First-principles data

| Crystal | System | Functional | Remark | Defect-to-electrode electron transfer (Bader charge analysis) | net Bader charge of the Ti atom [e] |
|---|---|---|---|---|---|
| Ti on Hf's site in a stack of monoclinic HfO2(010) between TiN(001) electrodes | 3.3 Å from the electrode's outer plane at interface 1, in the monoclinic HfO2, at a site bonded to 7 O, 9.4×10¹³ per cm² | HSE06 | one site in one model; includes another atom's leaving its site | -0.08 | 2.38 |